Calculated properties

## C17H23Cl2N3O2Zn (P1)
r²SCAN+rVV10 results
electrons per atom (filled shells, N 2p): 3.7
band centre from the valence band top (filled shells, N 2p): -3.85 eV
electrons per atom (filled shells, H 1s): 0.7
band centre from the valence band top (filled shells, H 1s): -4.80 eV
electrons per atom (filled shells, Zn 3d): 10
band centre from the valence band top (filled shells, Zn 3d): -4.45 eV

## YCoZn4 (F-43m)
r2SCAN meta-GGA results
reflectance (450 nm): 59 %
reflectance (550 nm): 59 %
reflectance (633 nm): 58 %
reflectance (650 nm): 59 %